Calculated properties

tetragonal Cu2BeSiTe4 [I-42m] was studied in r²SCAN+rVV10, where its crystallographic density Dx equals 5.66 g/cm3, its energy above the convex hull of competing phases equals 31 meV per atom and its crystal binding energy relative to isolated atoms equals 3.54 eV/atom.

rhombohedral titanium iron cobalt germanide TiFeCo4Ge2 [R-3m] was studied in r2SCAN, where its crystallographic density Dx equals 8.44 g/cm3, its energy above the convex hull of competing phases equals 15 meV per atom, its crystal binding energy relative to isolated atoms equals 4.84 eV/atom and its density of states at the Fermi level equals 0.21 per eV per atom.

orthorhombic iron aluminum molybdenum oxide FeAlMoO6 [Immm] was studied in PBE, where its crystallographic density Dx equals 1.79 g/cm3, its energy above the convex hull of competing phases equals 115 meV per atom and its crystal binding energy relative to isolated atoms equals 5.68 eV/atom.

Within r2SCAN, tetragonal actinium copper sulfide AcCuS2 [P4/nmm] is found to have a crystallographic density Dx of 6.79 g/cm3, a crystal binding energy relative to isolated atoms of 4.89 eV/atom and a density of states at the Fermi level of 0.052 per eV per atom.

NbV3O6 [R-3] was studied in r²SCAN+U, where its crystallographic density Dx equals 5.24 g/cm3 and its energy above the convex hull of competing phases equals 7 meV per atom.

hexagonal tantalum vanadium germanide Ta2V3Ge [P63/mmc] was studied in r2SCAN, where its crystallographic density Dx equals 10.90 g/cm3, its crystal binding energy relative to isolated atoms equals 5.92 eV/atom and its density of states at the Fermi level equals 1.14 per eV per atom.

trigonal lithium aluminum disulfide [P3221] was studied in r2SCAN, where its crystallographic density Dx equals 2.10 g/cm3 and its crystal binding energy relative to isolated atoms equals 4.15 eV/atom.

Within r2SCAN, PaF4 [P213] is found to have a crystallographic density Dx of 6.71 g/cm3, an energy above the convex hull of competing phases of 116 meV per atom and a crystal binding energy relative to isolated atoms of 6.00 eV/atom. As measured, PaF4 (monoclinic, ZrF4 type, C2/c) has a density of 6.36 g/cm³.

Within r2SCAN, monoclinic Na2Tl4(CO3)3 [Cm] is found to have a crystallographic density Dx of 5.20 g/cm3 and a crystal binding energy relative to isolated atoms of 4.66 eV/atom.

orthorhombic rubidium lithium iron oxide Rb4LiFe2O8 [Pmn21] was studied in r²SCAN+U, where its crystallographic density Dx equals 3.76 g/cm3 and its energy above the convex hull of competing phases equals 64 meV per atom.

Within r2SCAN, trigonal intermetallic NiAuAl3 [P3m1] is found to have a crystallographic density Dx of 7.30 g/cm3, an energy above the convex hull of competing phases of 56 meV per atom, a crystal binding energy relative to isolated atoms of 4.27 eV/atom and a density of states at the Fermi level of 0.18 per eV per atom.

monoclinic magnesium manganese iron oxide Mg2Mn3Fe7O16 [Pm] was studied in r²SCAN+U, where its crystallographic density Dx equals 4.65 g/cm3 and its energy above the convex hull of competing phases equals 45 meV per atom.

LiLuBeAs2 [P3m1] was studied in r2SCAN, where its crystallographic density Dx equals 6.33 g/cm3, its energy above the convex hull of competing phases equals 85 meV per atom and its crystal binding energy relative to isolated atoms equals 4.03 eV/atom.

monoclinic intermetallic LaPt2Al3 [C2/m] was studied in r2SCAN, where its crystallographic density Dx equals 8.92 g/cm3, its energy above the convex hull of competing phases equals 20 meV per atom, its crystal binding energy relative to isolated atoms equals 5.45 eV/atom and its density of states at the Fermi level equals 0.45 per eV per atom.

cubic barium scandium protactinium oxide Ba2ScPaO6 [Fm-3m] was studied in r2SCAN, where its crystallographic density Dx equals 6.85 g/cm3, its energy above the convex hull of competing phases equals -57 meV per atom and its crystal binding energy relative to isolated atoms equals 6.80 eV/atom.

monoclinic NaCd2Sb5O14 [C2] was studied in r2SCAN, where its crystallographic density Dx equals 6.47 g/cm3 and its crystal binding energy relative to isolated atoms equals 4.08 eV/atom.

hexagonal lanthanum chromate(V) [P6222] was studied in r²SCAN+U, where its crystallographic density Dx equals 4.03 g/cm3 and its energy above the convex hull of competing phases equals 56 meV per atom.

Within r2SCAN, tetragonal barium rhodium palladium arsenide BaRhPdAs2 [I4/mmm] is found to have a crystallographic density Dx of 7.50 g/cm3, a crystal binding energy relative to isolated atoms of 4.35 eV/atom and a density of states at the Fermi level of 0.472 per eV per atom.

orthorhombic sodium scandium hafnium oxide NaScHfO4 [Amm2] was studied in r2SCAN, where its crystallographic density Dx equals 6.08 g/cm3 and its crystal binding energy relative to isolated atoms equals 6.59 eV/atom.

rhombohedral Zr2PTe2 [R-3m] was studied in r2SCAN, where its crystallographic density Dx equals 5.97 g/cm3, its energy above the convex hull of competing phases equals -19 meV per atom, its crystal binding energy relative to isolated atoms equals 5.14 eV/atom and its density of states at the Fermi level equals 0.33 per eV per atom.

hexagonal strontium antimonide Sr5Sb3 [P63/mcm] was studied in PBE, where its crystallographic density Dx equals 4.49 g/cm3, its energy above the convex hull of competing phases equals -41 meV per atom, its crystal binding energy relative to isolated atoms equals 3.03 eV/atom and its density of states at the Fermi level equals 0.13 per eV per atom.

tetragonal sodium silver sulfide NaAgS [P4222] was studied in r2SCAN, where its crystallographic density Dx equals 3.86 g/cm3, its energy above the convex hull of competing phases equals 11 meV per atom and its crystal binding energy relative to isolated atoms equals 3.04 eV/atom.

Na2Mn(SO4)F2 [C2/m] was studied in r2SCAN, where its crystallographic density Dx equals 3.07 g/cm3, its energy above the convex hull of competing phases equals 33 meV per atom and its crystal binding energy relative to isolated atoms equals 4.36 eV/atom.

Within r2SCAN, Gd4C2SeF2 [R-3m] is found to have a crystallographic density Dx of 7.95 g/cm3, an energy above the convex hull of competing phases of 5 meV per atom and a crystal binding energy relative to isolated atoms of 5.97 eV/atom.